Calculations on a two-dimensional structure of VAsBr (cell parameters taken from TaAsBr) with MS2 yield a near-Fermi-level density of states (DOS, window half-width ≈ 0.2 eV) of 0.321 states/eV per atom, a spin polarization around the Fermi energy of 98.61 % and a maximum site-projected spin moment of 1.032 Bohr magnetons.